DFT results

At the PBE level, ScAlB2N4 (P3m1, no. 156) (2/2 superlattice) shows a conduction-band effective mass of 1.33 m_0.
According to BLYP, Cu2In5Sn (P4mm) has an E_form of 0.1 eV per atom.
According to PBE+D3(BJ), an ultrathin sheet of BiSbTe3 (parallel-stacked bilayer with Te directly above non-interfacial Te) has an adhesion energy between the two layers of 0.474 J/m2.
At the PBE level, fluorite-type CoSi2 (Fm-3m) shows a density of states within about 0.4 eV of the Fermi energy of 0.349 states/eV per atom.
According to PW91, Mg2CdAs2 (P-4m2, no. 115) has a density of states within about 0.4 eV of the Fermi energy of 0.163 states/eV per atom.
According to PBEsol, HfZrS2Se2 (Pm, no. 6) (remark: doubtful: it includes the strain energy of another functional's geometry) has an E_form of -1.5 eV per atom.
At the PET-MAD-S 1.6+D3(BJ) (machine-learned potential) level, an ultrathin sheet of ScSbTe3 (bilayer, one layer rotated by 180°, Te directly above Sb) shows an adhesion energy between the two layers of 0.386 J/m2.
According to HSEsol, an ultrathin sheet of molybdenum ditelluride (MoTe2) (bilayer, one layer rotated by 180°, Te directly above Mo) has a conduction band minimum below the vacuum level of 3.8 eV.